First-principles data

Formula	Symmetry	Case	Functional	Remark	Result
electron-induced heterolytic cleavage SiClBr₃ → SiClBr₂⁺ + Br⁻ in the gas phase	-	-	B2GP-PLYP-D3(BJ)//ωB97X-D3(BJ)	not checked against measurements	thermochemical reaction threshold ΔE(0 K) 8.18 eV
first transition state in the aqueous cleavage of the Si-N bond of Si(OH)3-NH2 (a cluster model of silicon nitride) by water (helped by F⁻)	-	3 further explicit waters, etchant at 1 mol/L, associative path; at this point: Si-O forms	B3LYP-D4/C-PCM	-	r(Si–N_leaving) 1.920 Å; abs(ν_imag) 134 cm⁻¹; incipient Si–O bond length 2.202 Å; angle between the forming bond and the leaving-group bond 172 °
monoclinic hafnium(IV) oxide	P2₁/c, #14	hydrogen-lanthanum pair (Hᵢ–La(Hf)), charge +1, spin 1/2, about C1 symmetry, nucleus: O with 1 O at 2.09 Å and 4 Hf at 2.20 to 2.47 Å, 2.09 Å from the atom with the most spin	HSE06	-	isotropic part of the ¹⁷O hyperfine tensor -75.7 MHz; A_dip(¹⁷O) (A∥ = A_iso + 2A_dip) -74.0 MHz; CQ(¹⁷O) -7.18 MHz; nuclear quadrupole coupling asymmetry η 0.05; Voronoi spin population of the atom 0.454 electrons; net s-electron spin within the atom's projector augmented-wave sphere 0.012 electrons
Hf₀.₇₅Zr₀.₂₅O₂ (polar orthorhombic Pca2₁) doped with La on 12.5% of the cation sublattice and charge-balanced by vacancies on 3.12% of O sites	-	zero pressure, one Hf₂₁Zr₇La₄O₆₂ SQS	r²SCAN+rVV10	-	direction-averaged clamped-strain static permittivity 25.2; static dielectric tensor component ε11 at fixed strain, with 1 along the long axis a 23.0; clamped static relative permittivity along b 24.4; static dielectric tensor component ε33 at fixed strain, with 3 along the polar axis c 28.3
amorphous InGaZnO₄	-	H atom (neighbours Ga at 1.63 Å (which has 3 O), Zn at 1.77 Å (3 O); nearest O at 2.70 and 2.71 Å) at an O vacancy holding one H (charge 0; as H on metal; the missing O was bonded to 2 Ga and 1 Zn; nearest metals Zn at 1.8 Å, Ga at 1.9 Å, Ga at 1.9 Å, Zn at 3.2 Å and In at 3.3 Å)	LAK on r²SCAN geometries	not checked against measurements; a learned potential made the glass; it may ionize in a larger cell; this form is never the stable one in HSE06	A_iso(¹H) 98 MHz; ¹H A-tensor principal value (smallest by absolute value) 94.0 MHz; ¹H hyperfine coupling tensor principal component (intermediate in magnitude) 97.0 MHz; ¹H hyperfine interaction along the principal axis of strongest coupling 104 MHz
Pca2₁ HfO₂ with 6.25% Ce on the cation sites	-	ε = -3% (biaxial), (111) film, Hf₃₀Ce₂O₆₄ SQS supercell, uniform P reversal, oxygen moving across the cation planes via a Pbcm structure	HSE06 on r²SCAN+rVV10 geometries	-	calculated VBM–CBM gap (at the transition state) 4.00 eV
gaseous Sn(SiH3)3	-	name: tris(silyl)tin	binary-encounter-Bethe (BEB) theory on Hartree-Fock orbitals with an ωB97M-V threshold	not checked against measurements	electron collisional ionisation rate coefficient in a Maxwellian plasma with kT_e = 2 eV 1.1e-15 m³/s; electron collisional ionisation rate coefficient in a Maxwellian plasma with kT_e = 3 eV 6.6e-15 m³/s; electron collisional ionisation rate coefficient in a Maxwellian plasma with kT_e = 5 eV 3.5e-14 m³/s; electron collisional ionisation rate coefficient in a Maxwellian plasma with kT_e = 10 eV 1.5e-13 m³/s
gallium zinc oxide (amorphous, 5 Ga per 1 Zn)	-	O atom (bonded to 2 Ga and 1 Zn; 3.64 Å from the defect) at interstitial H (charge -1; as a hydroxyl; nearest metals Ga at 2.3 Å, Zn at 2.8 Å, Ga at 3.0 Å, Ga at 3.1 Å and Ga at 3.1 Å)	HSE06 on r²SCAN geometries	such values missed their lab check; a learned potential made the glass; metals trap two of the electrons, and in HSE06 such forms are almost never as stable as charge +1	¹⁷O quadrupolar coupling constant C_Q 5.25 MHz